DFT results

## gallium zinc oxide (amorphous, 1 Ga per 5 Zn), Zn atom (bonded to 4 O; 3.03 Å from the defect) at interstitial H (charge -1; as a hydroxyl; nearest metals Zn at 2.4 Å, Zn at 2.5 Å, Zn at 2.6 Å, Zn at 2.6 Å and Zn at 2.8 Å)
r2SCAN results
remark: not checked against measurements; a learned potential made the glass; it may ionize in a larger cell; metals trap two of the electrons, and in HSE06 such forms are almost never as stable as charge +1; includes a lasting rearrangement of the glass; without the cell's charged background, about 0.2 eV higher per unit of positive charge; with the core hole its sign may differ
initial-state ΔBE(Zn 1s) vs. the Zn mean in the defect-free film: 0.15 eV
initial-state Zn 1s core-level binding energy shift relative to the same atom in the defect-free structure: 0.18 eV

## amorphous In-Ga-Zn oxide (In:Ga:Zn = 2:1:2), Zn atom (bonded to 4 O; to 5 O without the defect; 2.03 Å from the defect) at an O vacancy (charge +2; the missing O was bonded to 2 In, 1 Ga and 1 Zn; nearest metals Zn at 2.0 Å, Ga at 2.5 Å, In at 2.6 Å, In at 2.7 Å and Ga at 2.8 Å)
r2SCAN results
remark: not checked against measurements; a learned potential made the glass; without the cell's charged background, about 0.2 eV higher per unit of positive charge; with the core hole its sign may differ
initial-state ΔBE(Zn 1s) vs. the Zn mean in the defect-free film: -0.21 eV
initial-state Zn 1s core-level binding energy shift relative to the same atom in the defect-free structure: 0.32 eV

## amorphous Ga-Zn oxide (Ga:Zn = 1:2), Zn atom (bonded to 4 O; 3.43 Å from the defect) at interstitial H (charge -1; as H on metal; nearest metals Zn at 1.6 Å, Zn at 1.7 Å, Zn at 2.0 Å, Zn at 2.7 Å and Zn at 3.4 Å)
r2SCAN results
remark: not checked against measurements; a learned potential made the glass; usually not the lowest form at this charge; without the cell's charged background, about 0.2 eV higher per unit of positive charge; with the core hole its sign may differ
initial-state ΔBE(Zn 1s) vs. the Zn mean in the defect-free film: -0.24 eV
initial-state Zn 1s core-level binding energy shift relative to the same atom in the defect-free structure: -0.21 eV

## indium zinc oxide (amorphous, 1 In per 3 Zn), Zn atom (bonded to 4 O; 4.00 Å from the defect) at an O vacancy (charge 0; the missing O was bonded to 2 In and 1 Zn; nearest metals In at 2.0 Å, In at 2.1 Å, Zn at 2.6 Å, Zn at 2.8 Å and Zn at 3.4 Å)
r2SCAN results
remark: not checked against measurements; a learned potential made the glass; it may ionize in a larger cell; with the core hole its sign may differ
initial-state ΔBE(Zn 1s) vs. the Zn mean in the defect-free film: -0.03 eV
initial-state Zn 1s core-level binding energy shift relative to the same atom in the defect-free structure: 0.04 eV